First-principles data

Calculations on La3Cu2In4 (space group C2/m) with DFT (r2SCAN) yield an E_f of -0.52 eV/atom. Calculations on RuOClF (space group Imm2, No. 44) with r2SCAN+rVV10 yield an E_f of -1.30 eV/atom. With DFT (r2SCAN), we obtain for RuRh₃ (space group P4/mmm, No. 123) an E_f of 0.01 eV/atom. With r2SCAN+rVV10, we obtain for RaN (space group C2/m, No. 12) an E_f of -0.49 eV/atom. With r2SCAN+U, we obtain for Mn₁₃FeSi₂O₂₂ (space group P3̄m1, No. 164) an E_f of -2.15 eV/atom. Calculations on ordered Ga₀.₅Al₀.₅Se (space group C2/c, No. 15) with r2SCAN+rVV10 yield an E_f of -0.65 eV/atom. Calculations on YbFeGe (space group C2/m) with DFT (r2SCAN) yield an E_f of -0.32 eV/atom. Calculations on Ba₂Pt₆ZnAs (space group C2/m, No. 12) with DFT (r2SCAN) yield an E_f of -0.70 eV/atom. Calculations on VW14Mo (space group Cmmm) with DFT (r2SCAN) yield an E_f of -0.03 eV/atom. Calculations on MgCdPu2O8 (space group Cmmm) with r2SCAN+U yield an E_f of -2.46 eV/atom. With DFT (r2SCAN), we obtain for Ca₂Pd₃Au (space group R3̄m, No. 166) an E_f of -0.75 eV/atom. Calculations on YAgAu₂ (space group Fm3̄m, No. 225) with DFT (r2SCAN) yield an E_f of -0.64 eV/atom. With DFT (r2SCAN), we obtain for CuIn₃ (space group Pnma, No. 62) an E_f of 0.02 eV/atom. With DFT (r2SCAN), we obtain for La₃RhPd₂Sn₃ (space group P6̄2m, No. 189) an E_f of -0.99 eV/atom. Calculations on KHgTlSe (space group F4̄3m, No. 216) with r2SCAN+rVV10 yield an E_f of -0.60 eV/atom. Calculations on Sc₄Mn₂In₃C₃ (space group C2/c, No. 15) with DFT (r2SCAN) yield an E_f of -0.49 eV/atom.